cubic tungsten (W) (space group Pm-3n), Sc impurity; optB86b-vdW on r2SCAN geometries (remark: the same calculation in r2SCAN missed its lab check on differences between solutes); equilibrium activation energy of diffusion by vacancies, from its most stable site 6.38 eV
bare monoclinic ZrO2(001) substrate, ordered monolayer of the sulfonic acid C4H10O3S (R-SO3H → RSO3* + H*, R = butyl, H* on a surface anion), 3.73 × 10¹⁴ molecules/cm², 1 per cell; rev-vdW-DF2 (remark: this kind of calculation missed its lab check); monolayer thickness (from the uncoated surface's top atom to the molecules', not counting H) 5.6 Å
monoclinic (P21/c) Hf0.5Zr0.5O2 with K on 6.25% of the cation sites and compensating vacancies on 4.69% of the O sites, stress-free, one quasi-random Hf15Zr15K2O61 cell; LDA; mean static permittivity (at fixed strain) 17.8; lowest principal static permittivity (at fixed strain) 15.1; middle principal static permittivity (at fixed strain) 18.9; highest principal static permittivity (at fixed strain) 19.3
W-doped MgZnO2 (Pmc2₁), 6.25% W_Mg, 1.3×10²¹ cm⁻³, chemically ordered alloy, neutral supercell dopants, host r2SCAN lattice constants, m site symmetry, SOC neglected; LAK on r2SCAN geometries (remark: not checked against measurements; another form is close in energy, and other methods may prefer it); magnetic moment per dopant 2 μB; magnetic moment on W 1.52 μB; magnetic moment on W's neighbors 0.22 μB
single Sn_Al defect 2.9 Å beneath the Al-terminated NiAl(100) surface; r2SCAN+rVV10 on rescaled rev-vdW-DF2 geometries (remark: the same calculation in rev-vdW-DF2 missed its lab check on pure metals; the clean slab may be magnetic); substitution energy (Sn taken from solid α-Sn, Al returned to solid Al) 1.71 eV
zinc-blende SiGe (space group F-43m), Pt on Si's site, an ordered alloy, charge -2, atom: Ge with 3 Si at 2.35 to 2.40 Å and 1 Pt at 2.38 Å, 2.4 Å from the defect; HSE06 ΔSCF on r2SCAN geometries (remark: such values missed their lab check; metastable, as the same atoms form a lower defect; the ground state's spin is unsure; one k-point can split like atoms by about 0.3 eV); core-level Ge 2p binding-energy shift (relative to the perfect crystal) -1.17 eV
cubic rhodium metal (Rh) (space group Fm-3m), ruthenium as a solute on the (111) face, unreconstructed stepped (332) slab, type-B close-packed step edge with a triangular microfacet, terraces 12.3 Å across, 8.0 Å of step per Ru atom; RPBE on rescaled PBEsol geometries (remark: the same calculation in r2SCAN+rVV10 missed its lab check; relaxed with another moment than this method's); binding energy to the step (from its best terrace site to its best step site, positive if it gathers at steps) 0.24 eV; change in the step energy per length (on moving the Ru from the terrace to the step) -29 meV/Å; log10 of the ratio of its best step site's occupancy to its best terrace site's (dilute Boltzmann estimate at 25 °C) 4.0; log10 of the ratio of its best step site's occupancy to its best terrace site's (dilute Boltzmann estimate at 200 °C) 2.5; log10 of the ratio of its best step site's occupancy to its best terrace site's (dilute Boltzmann estimate at 400 °C) 1.8
glassy GeSe, reaction Ge-Se + H2 → Ge-H + H-Se of one molecule with one Ge-Se bond, scission of a representative 2.52 Å bond, with 3 Se around the attacked germanium and 2 Ge subtending 109° at the leaving selenium; r2SCAN+rVV10 (remark: barely checked against measurements; a learned potential made the glass; probably about 0.2 eV too low, to judge by coupled cluster on molecules; the attacked bond doesn't fully break); activation barrier (from the molecule's lowest state beside the bond) 1.44 eV
reaction Ti(CH3C(CH3)O)* → Ti* + CH3C(CH3)O* on Si/Ti-terminated C54-TiSi2(131) (axes a < b < c); r2SCAN+rVV10//rev-vdW-DF2 (remark: the same calculation in rev-vdW-DF2 missed its lab check); activation barrier from the adsorbed reactant 1.51 eV
hydroxyl-terminated β-Ga2O3(010), 5.8 terminal OH and 5.8 bridging OH per nm², reaction O-H* + Sn(OMe)4 → O-Sn(OMe)3* + MeOH (first ligand exchange), A = 1.37 nm² per surface cell; ωB97M-V//r2SCAN+rVV10 (remark: r2SCAN+rVV10 missed its lab check on barriers; a higher saddle may lie on the way); transition-state energy (relative to the separated reactants) -2.18 eV; reverse barrier (from the adsorbed products) 0.05 eV
one calcium atom on an unsupported, defect-free monolayer of 1H-MoSe2; rev-vdW-DF2 on r2SCAN+rVV10 geometries (remark: the same calculation in r2SCAN+rVV10 missed its lab check); binding energy (at its deepest site, against the free atom, positive if bound) 1.02 eV; energy relative to the free atom (at the transition state for passing through) 2.77 eV
baddeleyite-type hafnia, Mg dopant on a Hf site next to a Ta dopant on a Hf site, charge 0, spin 1/2, about C1 symmetry, nucleus: O with 3 Hf at 2.03 to 2.15 Å, 2.81 Å from the atom with the most spin; DD-PBE0 on HSE06 geometries (remark: this charge is never the stable one); isotropic ¹⁷O hyperfine coupling a -6.48 MHz; axial ¹⁷O hyperfine coupling b (A∥ = a + 2b) -6.98 MHz; quadrupole coupling eQVzz/h of ¹⁷O -1.11 MHz; net spin on the atom (in its Voronoi cell) 0.039 electrons
bare Al(111) slab, C atom (bonded to 2 H, O and C; one of 4 alike) of intact adsorbed Si(OEt)4, surface coverage 0.91 nm⁻²; PBEsol ΔSCF on r2SCAN+rVV10 geometries (remark: its lab check passed, but had no case like this; the hole is probably overscreened in this small cell); core-level C 1s binding energy (from the Fermi level, calibrated to one measured line) 287.46 eV
rutile SnO2 (space group P42/mnm), N on O's site next to N on O's site, charge -1, spin 1/2, about Cs symmetry, nucleus: N with 3 Sn at 2.01 to 2.02 Å, part of the defect, 3.32 Å from the atom with the most spin; DD-PBE0 on HSE06 geometries; isotropic ¹⁴N hyperfine coupling a 3.19 MHz; axial ¹⁴N hyperfine coupling b (A∥ = a + 2b) 2.59 MHz; quadrupole coupling eQVzz/h of ¹⁴N -3.37 MHz; net spin on the atom (in its Voronoi cell) 0.047 electrons
a-GaZnO (Ga:Zn = 1:1), Zn atom (with a share of the trapped electrons; neighbours O at 2.05, 2.14 and 2.26 Å; nearest metal Zn at 2.42 Å; 4.21 Å from the defect) at an O vacancy holding one H (charge -1; as H on metal; the missing O was bonded to 1 Ga and 2 Zn; nearest metals Ga at 1.7 Å, Zn at 2.0 Å, Zn at 2.3 Å, Zn at 2.8 Å and Ga at 3.6 Å); HSE06 on r2SCAN geometries (remark: such values missed their lab check; a learned potential made the glass; it may ionize in a larger cell; metals trap two of the electrons); quadrupole coupling C_Q of ⁶⁷Zn 27.0 MHz; field-gradient asymmetry η 0.76
the reaction Cu(P(CH3)3)Cp(g) + 17/2 H2O2(g) → Cu(s) + P(CH3)3(g) + CO2(g) + 4 CO(g) + 11 H2O(g); CCSD(T) with measured sublimation enthalpies; reaction enthalpy at 298 K -25.66 eV
diamond cubic silicon (space group Fd-3m), substitutional Bi atom, charge 0, spin 1/2, about Td symmetry, nucleus: Si with 3 Si at 2.33 Å and 1 Bi at 2.63 Å, with the most spin, mean of 4 alike; DD-PBE0 on HSE06 geometries (remark: the cell is far too small for this state); net spin on the atom (in its Voronoi cell) 0.050 electrons
cubic gallium(III) arsenide, C dopant on an As site next to a missing Ga atom, spin state with total moment 0 μB for defect charge 0 and 1 μB for defect charge -1, metastable form of the defect at charge -1; r2SCAN (remark: the same atoms are lower as another defect; the pair isn't bound at some charges); mass-weighted displacement ΔQ between the charge states (0/-1) 5.61 amu^½ Å; largest displacement of an atom between the charge states (0/-1) 0.61 Å
the aqueous cleavage of the In-O bond of In(OH)F(H2O)-OIn(OH)2(H2O) (a cluster model of In2O3) by water, 3 further explicit waters, in pure water, hydrolysis; LC-ωPBE-D3(BJ)/SMD//B3LYP-D4 (remark: this method missed its lab check; the change with temperature is unreliable; the metal has fewer neighbors than in many solids, so may react far more easily than its film; the metal may hold too few waters; ωB97M-V's barriers on metals are below measured ones; forms with a further bridge, which can be much lower, were left out); log10 of the Eyring rate per bond in s⁻¹ (80 °C, in pure water) 7.7; log10 of the Eyring rate per bond in s⁻¹ (160 °C, in pure water) 8.5
B1 magnesia, Ga dopant on a Mg site next to a Ti dopant on a Mg site, energetically preferred configuration in each charge state; HSE06 (remark: the pair may not be bound; the supercell may bias an open shell's anisotropy; not checked against measurements); lowest principal value of the elastic dipole (positive if it expands the crystal) (charge +2, Fermi level at the valence band top) 1.7 eV; middle principal value of the elastic dipole (positive if it expands the crystal) (charge +2, Fermi level at the valence band top) 3.6 eV; highest principal value of the elastic dipole (positive if it expands the crystal) (charge +2, Fermi level at the valence band top) 4.2 eV
gas-phase reaction TiCl3(OtBu) → TiCl3(OH) + Me2C=CH2; transition-state theory on ωB97M-V//PBE0-D3(BJ) (remark: not checked against measurements); log10 of the high-pressure rate constant in s⁻¹ (300 °C) -0.3; log10 of the high-pressure rate constant in s⁻¹ (400 °C) 1.8
cubic Mg3CdTe4 (space group P-43m), Pt dopant on a Mg site, chemically ordered alloy; DD-RSH-CAM (remark: spin-orbit coupling matters here, and is left out; less sure for a partly filled d or f shell; a charge may not be stable); transition level above valence band (+2/+1) 0.11 eV; transition level below conduction band (+2/+1) 3.24 eV
activated complex for phosphorus diffusion into the (110) face of niobium, 1.6 P/nm², most stable surface site ↔ most stable subsurface site at 2.15–4.3 Å depth; rev-vdW-DF2; vibrational frequency of P in the fixed host (lower of two modes across the path) 398 cm⁻¹; vibrational frequency of P in the fixed host (higher of two modes across the path) 517 cm⁻¹
a bilayer of SnSSe (S-Sn-Se from the bottom) on PtSe2 in AbC BaC stacking, sites lettered from the bottom, anions in capitals, strained to a common lattice; HSE06 on r2SCAN+rVV10 geometries (remark: not checked against measurements); valence band maximum relative to the vacuum above (at 0.33 of the way from Γ to K) -5.875 eV; share of the valence band maximum on layer 1 from the bottom 89 %; share of the valence band maximum on layer 2 from the bottom 11 %; conduction band minimum relative to the vacuum above (at M) -4.832 eV; share of the conduction band minimum on layer 1 from the bottom 4 %; share of the conduction band minimum on layer 2 from the bottom 96 %
wet-etch step in which H3PO4 in water breaks the Si-O bond of the SiO2 cluster model Si(OH)F2-OSiH3, plus 6 explicit H2O, etchant conc. 1 M, proceeding associatively; LC-ωPBE-D3(BJ)/SMD//B3LYP-D4 (remark: this method missed its lab check; the change with temperature is unreliable); log10 of the Eyring rate per bond in s⁻¹ (80 °C, 1 mol/L of etchant) 3.2; log10 of the Eyring rate per bond in s⁻¹ (160 °C, 1 mol/L of etchant) 2.9
InGaAs2, Ga primary knock-on atom (PKA), CuAu-type ordered zincblende, As_4 first-neighbour shell, 144 atoms, T = 0 K, direction about 3° from [100] and 51° to the closest bond, passing 1.9 Å from the As atom 4.5 Å ahead, one MD run with a 17.2 eV recoil; r2SCAN molecular dynamics; potential energy over the perfect crystal's (at 650.26 fs) 8.59 eV
a-GaZnO (Ga:Zn = 1:5), O atom (of those within 4 Å) whose 1s level changes most at an O vacancy (charge +2); r2SCAN (remark: such values missed their lab check; a learned potential made the glass; some sites include a lasting rearrangement of the glass); size of the quadrupole coupling C_Q of ¹⁷O (mean over the 3 sites where it's bonded to 3 Zn) 3.49 MHz; size of the quadrupole coupling C_Q of ¹⁷O (mean over the 7 sites where it's bonded to 4 Zn) 2.08 MHz
the gas-phase protolysis GeClF3 + HF → GeF4 + HCl; ωB97M-V//ωB97X-D3(BJ); Eckart tunneling factor at the highest transition state (100 °C) 1.3; Eckart tunneling factor at the highest transition state (200 °C) 1.2; Eckart tunneling factor at the highest transition state (300 °C) 1.1; Eckart tunneling factor at the highest transition state (400 °C) 1.1
the reaction SiClF2* → SiClF* + F* on Mo/Si-terminated tetragonal MoSi2(110); harmonic transition-state theory on r2SCAN+rVV10//rev-vdW-DF2 (remark: the same calculation in rev-vdW-DF2 missed its lab check on barriers); log10 of the backward rate constant in s⁻¹ (300 °C, per site at unit coverages) 10.4
HfZrO4 (space group Pc), Sc on Hf's site next to W on Hf's site, polar orthorhombic phase, Hf and Zr in alternate (001) planes, charge 0, spin 1/2, about C1 symmetry, nucleus: Zr with 7 O at 2.03 to 2.25 Å, 3.47 Å from the atom with the most spin; DD-PBE0 on HSE06 geometries (remark: hardly checked against measurements for such a metal; the isotropic part lacks core polarization); axial ⁹¹Zr hyperfine coupling b (A∥ = a + 2b) -0.46 MHz
cubic MgZn3Se4 (space group P-43m), Ti in an interstitial position, chemically ordered alloy; G₀W₀@r2SCAN + r2SCAN relaxation energies (remark: a lower state may be missing; less sure for a partly filled d or f shell; a charge may not be stable; an unsure finite-size correction; the host's gap may be too narrow; not converged with the cell's size; not checked against measurements); transition level above valence band (+4/+3) 0.53 eV
triclinic Ge4Se3S (space group P-1), Pd in an interstitial position, chemically ordered alloy; G₀W₀@r2SCAN + r2SCAN+rVV10 relaxation energies (remark: a lower state may be missing; less sure for a partly filled d or f shell; a charge may not be stable; not converged with the cell's size; not checked against measurements); transition level above valence band (+2/0) 0.24 eV